Calculated properties

Ge1 Se6 Si2 (space group P2₁/c) / r2SCAN+rVV10 / formation energy from the elements -0.43 eV per atom
Al1 Mn2 Pt1 (space group Pmn2₁) / r2SCAN / magnetization M 0.06 μ_B/atom
Ni2TeS (space group P4/nmm) / r2SCAN+rVV10 / formation energy from the elements -0.26 eV per atom
GdZrO4 (space group P1) / r2SCAN (remark: the magnetic order is undecided) / magnetization M 0.22 μ_B/atom
Cu2 Ni1 Pd3 (space group P3̄m1), double counting: fixed, bands: pbesol, kelvin: 600 / PBEsol+DMFT at 600 K with a fixed double counting, paramagnetic / PM-state E_gap (DMFT) 0.0 eV / DMFT mass renormalization 2.02 / Sommerfeld parameter γ per f.u. in dynamical mean-field theory (DMFT) 48.9 mJ/(mol K²) / largest PM-state long-lived site magnetic moment along one axis calculated with DMFT 0.67 Bohr magnetons / highest DMFT-calculated instantaneous local moment along the quantization axis 1.07 Bohr magnetons
α-LiAlO2 (space group R-3m) / HSE06 / calculated electronic band gap 8.42 eV
SrGa2Se4 (space group I422) / r2SCAN+rVV10 / gravimetric O₂ uptake in the first step 9.3 %
Ag1 F6 Mg2 (space group P4₂/mnm) / HSE06 / calculated electronic band gap 2.62 eV
Cu1 Mn2 O6 W1 (space group P1) / r2SCAN+U / density 6.64 g/cm³ / formation energy with respect to competing phases 107 meV atom⁻¹
Cu2GaBS4 (space group I-42m) / HSE06 / calculated electronic band gap 1.90 eV
Al1 Ba1 Na1 O6 W1 (110) (space group P4₂/mmc) / r2SCAN (remark: may be polar) / surface energy 1.13 J/m²
B2 Y3 (space group Pmma) / r2SCAN / atomic volume 20.9 A^3/atom
O1 Se1 Te1 (space group P2₁) / r2SCAN+rVV10 / formation energy from the elements -0.52 eV per atom
Z-phase CrNbN, double counting: following, bands: pbesol, kelvin: 600 / PBEsol+DMFT at 600 K, paramagnetic / PM-state E_gap (DMFT) 0.0 eV / DMFT mass renormalization 1.20 / Sommerfeld parameter γ per f.u. in dynamical mean-field theory (DMFT) 2.9 mJ/(mol K²) / largest PM-state long-lived site magnetic moment along one axis calculated with DMFT 0.10 Bohr magnetons / highest DMFT-calculated instantaneous local moment along the quantization axis 1.93 Bohr magnetons
Fe8 Ge8 Li1 Mg7 (space group P4mm) / r2SCAN / K_0 71 GPa
O7 Si2 Tl2 (space group C2/m) / r2SCAN / magnetization M 0.00 μ_B/atom
Co1 Pd11 Si4 (space group Pm), double counting: fixed, bands: pbesol, kelvin: 600 / PBEsol+DMFT at 600 K with a fixed double counting, paramagnetic / PM-state E_gap (DMFT) 0.0 eV / DMFT mass renormalization 2.21 / Sommerfeld parameter γ per f.u. in dynamical mean-field theory (DMFT) 34.3 mJ/(mol K²) / largest PM-state long-lived site magnetic moment along one axis calculated with DMFT 1.12 Bohr magnetons / highest DMFT-calculated instantaneous local moment along the quantization axis 1.65 Bohr magnetons
Cu1 Mo1 O6 Ti2 (space group P1̄) / r2SCAN+U / atomic volume 12.0 A^3/atom
barium tritelluride (BaTe₃) (space group P4̄2₁m) / r2SCAN / magnetization M 0.00 μ_B/atom
C2 Mo2 Ta1 (space group P3̄m1) / r2SCAN / density 11.11 g/cm³ / formation energy with respect to competing phases 4 meV atom⁻¹ / E_coh per atom 7.24 eV per atom / DOS at E_F 0.23 per eV per atom
Hf2Te (space group P-3m1) / r2SCAN+D4 / calculated electronic band gap 0.00 eV
Ag5S3 (space group I4/m) / r2SCAN+rVV10 / density 6.73 g/cm³ / formation energy with respect to competing phases 10 meV atom⁻¹ / E_coh per atom 3.23 eV per atom
Lu2TiO5 (space group I-4) / r2SCAN+U / atomic volume 12.3 A^3/atom
Sc3 Se5 (space group C2/m) / r2SCAN+rVV10 / formation energy from the elements -1.82 eV per atom